Computed values

Q: What does r²SCAN+rVV10 give for monoclinic ZnGaSnSb3 (space group Cm)?
A: The total magnetic moment per atom is 0.00 Bohr magnetons per atom.